First-principles data

| formula | symmetry | system | theory | remark | result |
|---|---|---|---|---|---|
| ZnRbSb | P-6m2, hexagonal | - | PET-OMat-S (machine-learned potential) | - | lowest Γ-point phonon frequency excluding acoustic modes (imaginary reported as negative) 57.54 cm^-1; average κL at room temperature 1.954 W m-1 K-1; lattice thermal conductivity perpendicular to the c axis at room temperature 2.512 W m-1 K-1; c-axis lattice thermal conductivity at room temperature 0.837 W m-1 K-1; lattice thermal conductivity (κxx + κyy + κzz)/3 at room temperature with one isotope per element 1.990 W m-1 K-1 |
| HgYAuGa | F-43m | on the lattice of MgYAuGa | PBEsol | - | lowest Γ-point phonon frequency excluding acoustic modes (imaginary reported as negative) 89.64 cm^-1 |
| Zn3S2Se | R3m, rhombohedral | - | r2SCAN | - | lowest Γ-point phonon frequency excluding acoustic modes (imaginary reported as negative) 56.48 cm^-1; mean electronic dielectric constant ε∞ 5.707; long-wavelength index of refraction (isotropic average) 2.389; linear birefringence (e-ray index minus o-ray index) 0.012 |
| Zr3Ti6CN2 | C2/m | - | PET-MAD-S 1.6 (machine-learned potential) | - | lowest Γ-point phonon frequency excluding acoustic modes (imaginary reported as negative) 135.4 cm^-1 |
| ordered ZnSn0.5Si0.5N2 | Pm, monoclinic | - | PET-OMAD-S (machine-learned potential) | - | lowest Γ-point phonon frequency excluding acoustic modes (imaginary reported as negative) 93.69 cm^-1 |
| Al2CaS4 | I422, tetragonal | - | PBEsol | - | lowest Γ-point phonon frequency excluding acoustic modes (imaginary reported as negative) 75.80 cm^-1; mean electronic dielectric constant ε∞ 5.288; long-wavelength index of refraction (isotropic average) 2.300; linear birefringence (e-ray index minus o-ray index) 0.131 |
| PdCoRuW | Pmmm, orthorhombic | - | HSE06 | - | lowest Γ-point phonon frequency excluding acoustic modes (imaginary reported as negative) 96.72 cm^-1 |
| TaVMg2N4 | P2/m, monoclinic | - | SevenNet-0 (machine-learned potential) | - | lowest Γ-point phonon frequency excluding acoustic modes (imaginary reported as negative) -144.8 cm^-1 |
| InMnNO | Pmc2_1, orthorhombic | on the lattice of MgInNO | MACE-MPA-0 (machine-learned potential) | - | lowest Γ-point phonon frequency excluding acoustic modes (imaginary reported as negative) 65.53 cm^-1 |
| MoKCs2BrF5 | I4mm, tetragonal | - | HSE06 | - | lowest Γ-point phonon frequency excluding acoustic modes (imaginary reported as negative) 49.53 cm^-1 |
| NbBiO4 | Cmc2_1, orthorhombic | - | PBEsol | - | lowest Γ-point phonon frequency excluding acoustic modes (imaginary reported as negative) -86.60 cm^-1; mean electronic dielectric constant ε∞ 6.606; long-wavelength index of refraction (isotropic average) 2.570 |
| Lu2GaTe | R-3m | - | PET-MAD-S 1.6 (machine-learned potential) | - | lowest Γ-point phonon frequency excluding acoustic modes (imaginary reported as negative) 80.93 cm^-1 |
| Cd3Te2Cl2 | I2_13, cubic | - | PET-MAD-S 1.6 (machine-learned potential) | - | lowest Γ-point phonon frequency excluding acoustic modes (imaginary reported as negative) 21.32 cm^-1 |
| ordered Ge0.5Si0.5O2 | Cmmm, orthorhombic | +3% shear strain between [001] and [100] | PBEsol | - | lowest Γ-point phonon frequency excluding acoustic modes (imaginary reported as negative) 180.3 cm^-1; average κL at room temperature 48.13 W m-1 K-1; lattice thermal conductivity (κxx + κyy + κzz)/3 at room temperature with one isotope per element 50.43 W m-1 K-1 |
| hexagonal SnNi3 | - | +2.4% uniaxial strain along [1-100], other dimensions held | r2SCAN | - | lowest Γ-point phonon frequency excluding acoustic modes (imaginary reported as negative) 95.98 cm^-1 |
| ordered AlTlTe0.5Se1.5 | P3m1, trigonal | - | HSE06 | - | lowest Γ-point phonon frequency excluding acoustic modes (imaginary reported as negative) 29.83 cm^-1 |
| ordered Mg0.25Hg0.5Zn0.25Se | R3m, rhombohedral | +1.6% uniaxial strain along [0001] | r2SCAN | - | lowest Γ-point phonon frequency excluding acoustic modes (imaginary reported as negative) 20.09 cm^-1 |
| CaSr2O2ClBr | I4mm, tetragonal | - | PBEsol | - | lowest Γ-point phonon frequency excluding acoustic modes (imaginary reported as negative) 50.23 cm^-1; mean electronic dielectric constant ε∞ 3.705; long-wavelength index of refraction (isotropic average) 1.925; linear birefringence (e-ray index minus o-ray index) 0.015 |
| CuLa3Ge3 | Imm2, orthorhombic | - | r2SCAN | - | lowest Γ-point phonon frequency excluding acoustic modes (imaginary reported as negative) 54.13 cm^-1 |
| ordered In0.25Al0.75P0.5Sb0.25As0.25 | Amm2, orthorhombic | at 1.5 GPa | r2SCAN | - | lowest Γ-point phonon frequency excluding acoustic modes (imaginary reported as negative) 34.81 cm^-1 |
| Ba2IrCu | R3m | +1.5% biaxial strain in the (0001) plane, other dimensions held | r2SCAN | - | lowest Γ-point phonon frequency excluding acoustic modes (imaginary reported as negative) 54.65 cm^-1 |
| ZnCu2SiS4 | Pmn21 | - | r2SCAN | - | lowest Γ-point phonon frequency excluding acoustic modes (imaginary reported as negative) 65.60 cm^-1 |
| RhLaGe | P4/nmm, tetragonal | - | HSE06 | - | lowest Γ-point phonon frequency excluding acoustic modes (imaginary reported as negative) 99.30 cm^-1 |
| TeSe2 | C2 | +1.6% uniaxial strain along [010] | optPBE-vdW | doubtful: it relaxed to a cell whose proportions differ from the given one's by over 8% | lowest Γ-point phonon frequency excluding acoustic modes (imaginary reported as negative) 97.75 cm^-1 |
| ordered Mg0.25Zn0.75Se0.75Te0.25 | Amm2, orthorhombic | +3% biaxial strain in the (001) plane | PBEsol | - | lowest Γ-point phonon frequency excluding acoustic modes (imaginary reported as negative) 47.36 cm^-1 |
| Rb2SiH6 | Fm-3m | - | PET-OMAD-S (machine-learned potential) | - | lowest Γ-point phonon frequency excluding acoustic modes (imaginary reported as negative) 86.21 cm^-1 |
| Sn2Ge3C | P3m1, trigonal | +1.2% biaxial strain in the (10-10) plane | PBEsol | - | lowest Γ-point phonon frequency excluding acoustic modes (imaginary reported as negative) 43.52 cm^-1 |
| IrWO5 | Amm2 | - | MACE-MPA-0 (machine-learned potential) | - | lowest Γ-point phonon frequency excluding acoustic modes (imaginary reported as negative) 68.23 cm^-1 |
| ZnGeN2 | P6_3/mmc, hexagonal | - | N12 | doubtful: the cell isn't fully relaxed | lowest Γ-point phonon frequency excluding acoustic modes (imaginary reported as negative) -68.15 cm^-1 |
| RbGeSbBr6 | P312, trigonal | -1% uniaxial strain along [0001] | PBEsol | - | lowest Γ-point phonon frequency excluding acoustic modes (imaginary reported as negative) 12.71 cm^-1; mean electronic dielectric constant ε∞ 4.100; long-wavelength index of refraction (isotropic average) 2.025 |
| In2Au2Sb | P-3m1, trigonal | - | PBEsol | - | lowest Γ-point phonon frequency excluding acoustic modes (imaginary reported as negative) 50.62 cm^-1 |
| WNb2Si6 | C222, orthorhombic | - | PBEsol | - | lowest Γ-point phonon frequency excluding acoustic modes (imaginary reported as negative) 145.3 cm^-1 |